{"formula": "YZr3", "sg": "Pmmn", "xc": "DFT (r2SCAN)", "minimum Drude plasma frequency over polarization directions [eV]": 2.64, "lowest plasmon excitation energy [eV]": 9.28, "negative of the ratio of the real to the imaginary part of the permittivity at 633 nm": 0.08, "solar absorptance at zero transmittance [%]": 39, "VLT (10 nm film) [%]": 18, "energy width ΔE of the hyperbolic window [eV]": 0.00}
{"formula": "MgZr2C", "sg": "R-3m, rhombohedral", "xc": "DFT (r2SCAN)", "minimum Drude plasma frequency over polarization directions [eV]": 2.41, "lowest plasmon excitation energy [eV]": 15.46, "negative of the ratio of the real to the imaginary part of the permittivity at 633 nm": 0.09, "solar absorptance at zero transmittance [%]": 46, "VLT (10 nm film) [%]": 27, "energy width ΔE of the hyperbolic window [eV]": 0.00}